Computed values

[PET-MAD-S 1.6 (machine-learned potential)] rhombohedral Ag2CuS8Ti3 (R-3m, No. 166): Debye temperature from elastic constants = 198.4 K
[HISS] monoclinic Mo4N8RuTi3 (Cm, No. 8), neutral vacancy on the N sublattice (site 6 of 8), calculated in a cell of 32 atoms: N(E) within ~0.4 eV of EF = 0.214 states/eV per atom
[r2SCAN] hexagonal Ag3Te(0001) surface (P6_3/mmc, No. 194), 7.1 Å thick: γ_surf = 0.6 J/m2
[LDA] rhombohedral ordered MgSe0.5Te0.5(11-20) surface (R-3m, No. 166), 10.0 Å thick: γ_surf = 0.8 J/m2
[r2SCAN] Ti4RuNi3 (P4/mmm), Co substituting for Ni (site 2 of 3), 1 in 12 (remark: doubtful: the cells may be in different spin or electronic states, so their differences needn't come from the stated change): N(E) within ~0.4 eV of EF = 0.997 states/eV per atom
[HISS] TaCoNiAl (F-43m), (110) surface, 8.3 Å film: workfunction = 4.5 eV
[LDA] tetragonal ordered Si0.5Ge0.5(001) surface (P4_122, No. 91), slab thickness 9.7 Å, H-passivated: IP = 4.8 eV
[r2SCAN+D3(BJ)] trigonal HfSSe3Sn (P3m1, No. 156): a-axis lattice constant = 3.751 Å, c = 24.61 Å
[r2SCAN] elpasolite BiCl6Cs2Na, neutral Bi self-interstitial, calculated in a cell of 30 atoms: maximum host-atom displacement Δr_max = 0.908 Å
[MACE-MPA-0 (machine-learned potential)] rhombohedral Co3Cu4 (R3, No. 146): C44 = 59.54 GPa, highest Γ-point phonon frequency of the simulation cell = 226.0 1/cm, Poisson's ratio νH in the Hill approximation = 0.305, longitudinal sound velocity vl (polycrystalline) = 5.214 km/s, isotropic aggregate VS = 2.760 km/s, Debye temperature from elastic constants = 406.9 K
[PET-OMat-S (machine-learned potential)] tetradymite-type Sb2SeTe2, Ge atom occupying a Se lattice site, 1 of 7 replaced (remark: doubtful: it includes the strain energy of another functional's geometry): ΔE_sub = 1.7 eV
[vdW-DF2] Cd3MnS2Se2 (C2/m): N(E) within ~0.4 eV of EF = 0.213 states/eV per atom, near-EF spin polarization = 55.69 %, maximum local spin moment = 4.204 μ_B
[N12] ZrNi5Al4 (P4/mmm), (110) surface, 8.2 Å film (remark: doubtful: it includes the strain energy of another functional's geometry): γ_surf = 1.9 J/m2
[BEEF-vdW] hexagonal In2IrZn(0001) surface (P6_3/mmc, No. 194), 8.6 Å thick (remark: doubtful: it includes the strain energy of another functional's geometry): γ_surf = 0.8 J/m2
[HSE06] tetragonal La5P4S (I4/mmm, No. 139): N(E) within ~0.2 eV of EF = 0.180 states/eV per atom
[WC] MgTaRu2 (Fm-3m): N(E) within ~0.2 eV of EF = 0.757 states/eV per atom, mean carrier speed at the Fermi energy = 4.071 10⁵ m/s
[rev-vdW-DF2] monoclinic MoSe5Te3VW2 (Pm, No. 6): N(E) within ~0.4 eV of EF = 0.462 states/eV per atom, mixing energy relative to Mo3VSe5Te3 and W3VSe5Te3 in the Pm structure = -2.439 meV atom⁻¹
[optB86b-vdW] NiPd3Cu2Sn2 (Pmmm): N(E) within ~0.4 eV of EF = 0.495 states/eV per atom
[r2SCAN] rhombohedral Ag3Mg2Sc2(0001) surface (R-3m, No. 166), 14.2 Å thick: workfunction = 3.7 eV
[HSE06+SOC] cubic Cs2I6LiY (Fm-3m, No. 225), neutral vacancy on the Li sublattice, calculated in a cell of 40 atoms: theoretical largest energy gap near the Fermi level = 3.596 eV, maximum local spin moment = 0.101 μ_B, max. abs. orbital moment on a single atom = 0.091 μ_B
[HSE06] tetragonal Pt5Zn4Zr(110) surface (P4/mmm, No. 123), 4.1 Å thick: workfunction = 4.4 eV
[r2SCAN] orthorhombic Ag5Sn(100) surface (Cmmm, No. 65), 4.2 Å thick: γ_surf = 0.9 J/m2
[MACE-MPA-0+D3(BJ) (machine-learned potential)] Cd2Zn4S3Se3 (P3m1), Te substituting for S (site 1 of 3), 1 in 12: ΔE_sub = 0.8 eV
[WC] ZnSnSb2 (I-42d): volume per atom = 31 Å³ per atom
[SOGGA] alpha-O2Te, Cr atom occupying a Te lattice site, 1 of 8 replaced: total magnetization of the cell = 2.001 μ_B, maximum local spin moment = 1.713 μ_B
[r2SCAN+D3(BJ)-ATM] ZnTa2N4 (I41/amd), Cu substituting for Zn, 1 in 4 (remark: doubtful: the moment doesn't fit the electron count, so bands are partly filled on this k-mesh): total magnetization of the cell = 0.875 μ_B, maximum local spin moment = 0.414 μ_B
[PET-OMat-S (machine-learned potential)] Ti2Cu3Al (P63/mmc), neutral Al vacancy, 36-atom cell, from the pure elements: defect formation energy = 2.3 eV
[HSE06] hexagonal C4CrMoW2 (P-62m, No. 189): theoretical energy gap = 0.0 eV
[PET-OMAD-S (machine-learned potential)] tetragonal Hf4Ru5Y (P4/mmm, No. 123): C44 = 65.03 GPa, Poisson's ratio νH in the Hill approximation = 0.289, longitudinal sound velocity vl (polycrystalline) = 4.740 km/s, isotropic aggregate VS = 2.580 km/s, Debye temperature from elastic constants = 333.8 K
[HSE12s] triclinic AuS2Sb2 (P-1, No. 2), Zn atom occupying an Au lattice site, 1 of 6 replaced: N(E) within ~0.4 eV of EF = 0.199 states/eV per atom
[PBEsol+DMFT] cubic BiCu6O8 (Fm-3m, No. 225), neutral Bi self-interstitial, calculated in a cell of 30 atoms: largest screened d-shell local moment in the paramagnetic phase = 0.761 μ_B, maximum instantaneous local moment of a d shell = 0.943 μ_B
[PBEsol] Ca2Pt2In3Ga (Cm), Hf substituting for Ca (next to 3 Ga, 7 In and 3 Pt), 1 in 8: ΔE_sub = 1.1 eV